Computed values

| compound | space group | case | method | remark | result | measured |
|---|---|---|---|---|---|---|
| Al6NiRh3RuIr | Fmmm | - | r2SCAN meta-GGA | - | density of states within about 0.4 eV of the Fermi energy 0.265 states/eV per atom; mixing enthalpy with respect to Pmmm Ru2Rh3NiAl6 and Pmmm Ir2Rh3NiAl6 -15.35 meV per atom | - |
| Fe2KAs2 | I4/mmm | (101) surface plane, 3.6 Å film | revPBE | doubtful: it includes the strain energy of another functional's geometry | specific surface energy 0.67 J m-2 | - |
| khatyrkite (CuAl2) | - | (101) surface plane, 3.8 Å film | DFT (PBEsol) | - | specific surface energy 1.35 J m-2 | - |
| Cu3Pt2Co3 | P4mm | - | WC | doubtful: it includes the strain energy of another functional's geometry | ΔEf -0.04 eV/atom | - |
| InTi2C MAX phase | - | - | DFT (PBEsol) | - | average volume per atom 14.7 Å³/atom | - |
| W2PtCuAl8 | P4/mmm | neutral Pt-on-Al antisite, 24-atom cell | r2SCAN meta-GGA | - | density of states within about 0.4 eV of the Fermi energy 0.316 states/eV per atom | - |
| hexagonal diamond Si | - | (11-20) surface plane, 7.7 Å film, hydrogen-capped | DFT (PBEsol) | - | E_surf with the bulk solid and H2 molecules as reference states 0.196 J m-2 | - |
| CoFe2 | Fmmm | - | DFT (PBE) | - | Fermi velocity averaged over the Fermi surface 3.895 10⁵ m/s; spin polarisation of the electronic states near the Fermi level -40.78 %; largest atomic spin magnetic moment 2.522 Bohr magnetons | - |
| MoWS4 | - | vanadium-for-Mo substitution in a sheet, under +2% of biaxial strain in its plane, 25% V | vdW-DF2 | - | workfunction 6.10 eV | - |
| Mn3Ca2O8 | C2/m | - | DFT (PBEsol) | not the ground state | mean bond length at the Mn site for 6-fold coordination 1.902 angstrom | - |
| metacinnabar (HgS) | - | (110) surface plane, 4.2 Å film | r2SCAN meta-GGA | - | valence band maximum below the vacuum level 5.75 eV | HgS (phase not stated): ionisation energy = 5.9 eV (photoelectric threshold) |
| Sr2Zr2Ir4Ga | C2/m | - | PET-OMat-S (machine-learned potential) | - | incompressibility 104 GPa | - |
| MnP-type NiSi | - | (001) surface plane, 11.2 Å film | DFT (PBE) | - | workfunction 4.46 eV | NiSi (Pnma): work function = 4.84 eV |
| rutile-type CaBr2 | P42/mnm | (001) surface, 11.0 Å film | r2SCAN meta-GGA | - | mean nearest-neighbor separation 2.822 angstrom; z_max − z_min of the slab's atomic positions 8.853 angstrom; shortest interatomic contact 2.778 angstrom | - |
| IrO2 | P42/mnm | neutral O vacancy, 24-atom cell, Ir-rich | r2SCAN meta-GGA | - | energy of formation 2.28 eV | - |
| Bi2S3 | - | sheet | PBE+rVV10L | - | CBM depth below vacuum 5.41 eV | - |
| GaZnMg14 | Amm2 | - | DFT (PBE) | - | unit-cell edge length a 10.06 angstrom; lattice parameter b 6.352 angstrom; unit cell dimension c 10.93 angstrom | - |
| BiNaO2 | I41/amd | - | PBE+D3(BJ) | - | calculated bandgap energy 0.98 eV | - |
| TaLaBa2O6 | C2/m | (010) surface plane, 12.3 Å film | DFT (PBEsol) | - | calculated Eg (direct) 2.767 eV | - |
| Zn3SSe2 | P3m1 | As-for-S substitution, 1 in 4 | SCAN | doubtful | net magnetic moment of the simulation cell (spin only) 0.445 Bohr magnetons; largest atomic spin magnetic moment 0.103 Bohr magnetons | - |
| V4TiHfH8 | I-4 | - | PET-MAD-S 1.6 (machine-learned potential) | - | G_Hill 49.12 GPa; modulus of elasticity (Hill average) 133.1 GPa; maximum phonon frequency at Γ (simulation cell) 1466 cm-1; mixing enthalpy with respect to I41/a HfV2H4 and I41/a TiV2H4 0.687 meV per atom; polycrystalline Poisson's ratio ν (Hill average) 0.355; polycrystalline longitudinal elastic wave velocity vl 5.685 km/s | - |
| GaIn | Pm-3m | neutral In on the Ga site, 32-atom cell, Ga-rich | PET-OMAD-S (machine-learned potential) | - | energy of formation -0.11 eV | - |
| NiCoSi2 | P21 | - | DFT (PBEsol) | - | unit-cell edge length a 4.413 angstrom; lattice parameter b 4.421 angstrom; unit cell dimension c 4.423 angstrom; density 6.689 g/cm³; mean nearest-neighbor separation 2.318 angstrom; β (conventional cell) 90.24 ° | - |
| WCu2S2Se2 | Fmm2 | 2D form, 1 layer | rev-vdW-DF2 | - | calculated bandgap energy 1.46 eV | - |